| Crystal | Symmetry | System | Method | Remark | Result |
|---|---|---|---|---|---|
| gaseous MoH2Cl2 | - | name: dichlorodihydridomolybdenum | binary-encounter-Bethe (BEB) theory on G0W0 levels//ωB97X-D3(BJ) | not checked against measurements | peak electron-impact total ionization cross section (TICS) 12.9 Å²; incident electron energy at maximum ionization cross section 68 eV |
| Al$_3$Pd$_2$ | No. 164 | substitutional O (O_Pd) in the off-centre configuration | r2SCAN meta-GGA | not checked against measurements; a lower pair with a displaced host atom isn't counted | formation energy relative to the most stable O site in the extreme Pd-rich limit, where a native defect has zero formation energy 0.43 eV |
| gaseous FeCp | - | name: (cyclopentadienyl)iron | binary-encounter-Bethe (BEB) theory on G0W0 levels//ωB97X-D3(BJ) | not checked against measurements; a ground state's spin is unsure | Maxwellian-averaged ionization rate coefficient at an electron temperature of 2 eV 1.2e-15 m³/s; Maxwellian-averaged ionization rate coefficient at an electron temperature of 3 eV 6.4e-15 m³/s; Maxwellian-averaged ionization rate coefficient at an electron temperature of 5 eV 3e-14 m³/s; Maxwellian-averaged ionization rate coefficient at an electron temperature of 10 eV 1.2e-13 m³/s |
| amorphous In-Zn oxide (In:Zn = 1:2) | - | In atom (bonded to 4 O; 3.42 Å from the defect) at interstitial H (charge -1; as H on metal; nearest metals Zn at 1.6 Å, In at 2.2 Å, Zn at 2.4 Å, In at 3.1 Å and Zn at 3.1 Å) | r2SCAN meta-GGA | not checked against measurements; a learned potential made the glass; usually not the lowest form at this charge; without the cell's charged background, about 0.2 eV higher per unit of positive charge; with the core hole its sign may differ | initial-state ΔBE(In 1s) vs. the In mean in the defect-free film 0.40 eV; In 1s binding energy shift without final-state effects, relative to the same atom in the absence of the defect 0.01 eV |
| a-InGaO (In:Ga = 1:5) | - | O atom (bonded to 3 Ga; 3.01 Å from the defect) at an O vacancy (charge 0; the missing O was bonded to 3 Ga; nearest metals Ga at 1.7 Å, Ga at 2.2 Å, Ga at 2.2 Å, Ga at 3.4 Å and Ga at 3.5 Å) | HSE06 on r2SCAN geometries | such values missed their lab check; a learned potential made the glass; includes a lasting rearrangement of the glass | oxygen-17 quadrupolar coupling C_Q 4.84 MHz |
| isolated V atom on TiN(111) capped with a complete layer of O on the lattice sites of the next N layer | - | - | RPBE | the same calculation in r2SCAN+rVV10 missed its lab check on metal adatoms; functionals disagree on its spin; an idealized termination | adsorption energy relative to the free atom (negative = bound) -3.785 eV |
| a-In–Ga–Zn–O with cation ratio In:Ga:Zn = 2:1:3 | - | O atom (bonded to 1 In and 3 Zn at 1.95 to 2.15 Å), defect-free, quenched sample 5 | LAK on r2SCAN geometries | such values missed their lab check; a learned potential made the glass; the sign means little, as η is near 1 | oxygen-17 quadrupolar coupling C_Q -2.79 MHz |
| a-GaZnO (Ga:Zn = 1:1) | - | O atom (bonded to 4 Zn; 2.90 Å from the defect) at an O vacancy holding one H (charge +1; as H on metal; the missing O was bonded to 2 Ga and 2 Zn; nearest metals Ga at 1.8 Å, Ga at 2.1 Å, Zn at 2.4 Å, Zn at 2.4 Å and Zn at 3.5 Å) | r2SCAN meta-GGA | not checked against measurements; a learned potential made the glass; without the cell's charged background, about 0.2 eV higher per unit of positive charge; with the core hole its sign may differ | initial-state ΔBE(O 1s) vs. the O mean in the defect-free film 0.03 eV; O 1s binding energy shift without final-state effects, relative to the same atom in the absence of the defect 0.41 eV |
| bare 4H-SiC(11-20) | - | surface C atom (bonded to 3 Si, and to Hf of the adsorbate; level with the adsorbate-free surface's top heavy atom) beside intact adsorbed Hf(NMe2)4, coverage 0.93 per nm² | r2SCAN ΔSCF on r2SCAN+rVV10 geometries | its lab check passed, but had no case like this; partly dissociated, with a bond stretched by over 18% | C 1s binding energy (referenced to the vacuum level of the adsorbate-free surface, calibrated to one measured line) 287.91 eV; ΔE$_B$(C 1s) relative to the substrate line 0.10 eV; C 1s initial-state shift vs. the substrate line 0.13 eV; final-state (screening) contribution to the C 1s binding energy shift from the substrate line -0.03 eV |
| a-In–Ga–Zn–O with cation ratio In:Ga:Zn = 1:1:4 | - | 12 Ga atoms, defect-free, quenched sample 6 | LAK on r2SCAN geometries | such values missed their lab check; a learned potential made the glass | average absolute nuclear quadrupole coupling constant C_Q of ⁷¹Ga across all sites 14.5 MHz; mean absolute ⁷¹Ga quadrupolar coupling constant C_Q over the 9 sites coordinated by 4 O atoms 14.7 MHz; mean absolute ⁷¹Ga quadrupolar coupling constant C_Q over the 3 sites coordinated by 5 O atoms 14.0 MHz |
| free-standing (001) slab of polar orthorhombic (Pca21) Hf$_{0.5}$Zr$_{0.5}$O$_2$ with 6 cation layers | - | polar axis c, Hf and Zr in alternate planes, 1×2 cell, with 2 × (OH⁻ added on the positive face and H⁺ added on the negative face), doped with 1 Ce for Hf per 53 Å² cell, dopants in the outermost cation layer at the polarization's positive face | r2SCAN+rVV10 | not checked against measurements | solution energy per cerium atom from fluorite CeO$_2$, releasing monoclinic HfO$_2$ -0.291 eV per Ce |
| a-In–Ga–Zn–O with cation ratio In:Ga:Zn = 5:1:3 | - | O atom (bonded to 2 In and 1 Zn; 3.89 Å from the defect) at an O vacancy (charge +2; the missing O was bonded to 1 In, 1 Ga and 1 Zn; nearest metals Ga at 1.8 Å, Zn at 2.1 Å, In at 2.4 Å, Zn at 3.3 Å and In at 3.4 Å) | r2SCAN meta-GGA | such values missed their lab check; a learned potential made the glass | oxygen-17 quadrupolar coupling C_Q 3.41 MHz; electric field gradient asymmetry parameter 0.20 |
| ZrSi$_2$ | No. 63 | free-standing (010) slab, 1.73 nm thick,, 11 atomic layers, both faces Si-terminated and cut 2.14 Å above the next Zr layer, 300 K, current along [100] | RPBE on rescaled r2SCAN geometries | not checked against measurements | ballistic conductance divided by width (G$_b$/W) 12.1 G₀/nm; area-normalized ballistic conductance 0.539 ×10¹⁵ S/m²; specific ballistic conductance (G/A) divided by its bulk value 1.58; (σ/τ)/(σ/τ)_bulk at equal constant τ 1.31 |
| Sn at the Σ7 (321)[-111] symmetric tilt grain boundary in fcc Ir | - | substituting for Ir 2.5 Å from the boundary plane, one solute atom per 0.83 nm² | r2SCAN meta-GGA | this method missed its lab check | energy change on moving the solute from a substitutional site in bulk Ir to the segregation site -0.22 eV |
| oxygen vacancy (V_O) close to the interface of ZnO(11-20) with amorphous Al$_2$O$_3$ | - | 2.3 Å into the amorphous Al2O3 from interface 2, at a site bonded to 3 Al | HSE06 hybrid DFT | one site in one model; one charge is only metastable; not converged with the cell's size; this method missed its lab check; includes rebonding | trap energy E$_T$ − E$_v$ in ZnO band-edge reference, vertical transition 0 → +1 1.26 eV; reorganization energy in the final charge state, q = 0 → +1 1.39 eV; configuration-coordinate difference ΔQ between the +1 and 0 charge states 4.5 amu^½ Å |
| amorphous In-Ga-Zn oxide (In:Ga:Zn = 3:1:1) | - | O atom (neighbours Ga at 1.80 Å (which has 4 O), In at 2.04 Å (5 O), In at 2.32 Å (6 O); 3.34 Å from the defect) at an O vacancy holding one H (charge -1; as H on metal; the missing O was bonded to 2 In and 2 Zn; nearest metals Zn at 1.7 Å, In at 2.2 Å, Zn at 2.3 Å, In at 2.6 Å and Zn at 3.7 Å) | r2SCAN ΔSCF | not checked against measurements; a learned potential made the glass; it may ionize in a larger cell; metals trap two of the electrons, and in HSE06 such forms are almost never as stable as charge +1; without the cell's charged background, about 0.2 eV higher per unit of positive charge | O 1s core-level binding energy shift relative to the O average in the defect-free film -0.15 eV |
| reaction Mo(CH2CHCH2)Cp(CO)2(g) + 14/3 O3(g) → Mo(s) + 6 CO2(g) + 4 CO(g) + 5 H2(g) | - | - | ωB97M(2) with measured sublimation enthalpies | the same calculation in ωB97M-V missed its lab check | reaction enthalpy at 298 K -35.38 eV |
| monoclinic HfO2 | P21/c | C on O's site next to Zr on Hf's site, charge +1, spin 1/2, on the O site with 3 Hf at a mean 2.08 Å, about C1 symmetry, nucleus: Hf with 7 O at 2.05 to 2.24 Å, 2.99 Å from the atom with the most spin | HSE06 hybrid DFT | the isotropic part lacks core polarization | ¹⁷⁷Hf principal hyperfine coupling constant (smallest in magnitude) 6.23 MHz; ¹⁷⁷Hf A-tensor eigenvalue of intermediate magnitude 6.57 MHz; ¹⁷⁷Hf HFC principal value A$_{ii}$ (greatest in magnitude) 9.34 MHz |
| Cu(110) (clean surface) | - | ordered monolayer of the amine C6H7N (R-NH2 → RNH2*, R = phenyl), 3.19 molecules per nm², 2 per cell | optB88-vdW on rev-vdW-DF2 geometries | this kind of calculation missed its lab check; such changes were mostly too negative; noisy by about 0.05 eV; a thicker slab binds a little more weakly | Φ$_{coated}$ − Φ$_{uncoated}$ -1.56 eV |
| hydroxylated monoclinic ZrO2(-111), with 4.5 bridging OH per nm² | - | reaction O-H* + (O)2Zr(NEtMe)2* → (O)3Zr(NEtMe)* + HNEtMe (later ligand exchange; following O-H* + Zr(NEtMe)4 → O-Zr(NEtMe)3* + HNEtMe and then O-H* + O-Zr(NEtMe)3* → (O)2Zr(NEtMe)2* + HNEtMe; the grafted Zr is bonded to four O of the surface), 1.33 nm² cell | HSE06-D3(BJ)//r2SCAN+rVV10 | not checked against measurements; may be largely strain; the initial surface has a lower form | E(separated products) − E(initial state) 1.56 eV; E$_{adsorbed}$ products − E$_{reactants}$, before desorption -0.01 eV |
| Si dangling bond with N_3 back-bonding and an added H, near the Si$_3$N$_4$-on-GaN(1-100) interface | - | 4.5 Å into the amorphous Si3N4 from interface 1 | TASK | one site in one model; one charge is only metastable; the glass itself may hold the carrier; a lower structure may be missing; the same calculation in HSE06 missed its lab check | energy of the +1/0 transition level relative to the valence-band edge of GaN 0.50 eV |
| HI adsorbed on the silicon-terminated (112) face of tetragonal MoSi$_2$ already covered with 5.6 iodine atoms per square nanometer | - | 1.24 nm² cell | r2SCAN+rVV10//rev-vdW-DF2 | the same calculation in rev-vdW-DF2 missed its lab check on clean surfaces; the surface itself rearranges; an adsorbed state may be short-lived; the search may have missed a lower arrangement of the layer | ΔE$_{ads}$ relative to the clean surface (positive = weaker adsorption) 0.08 eV |
| reaction Rh(cod)(Cp)* → Rh(cyclo[CCHCHCHCH])(cod)* + H* on Rh(211) precovered with 1.1 (Cp) per nm² | - | 1.78 nm² cell, cod: 1,5-cyclooctadiene | rev-vdW-DF2 | this method missed its lab check on clean surfaces' barriers; an adsorbate's ring lies on the surface, and has nearly left its metal | E$_{TS}$ − E$_{IS}$, with the adsorbed reactant as initial state 0.53 eV |
| gaseous RuH(CH3)Cp(OH)(CO) | - | - | ωB97X-D3(BJ) | - | permanent dipole moment 3.83 D |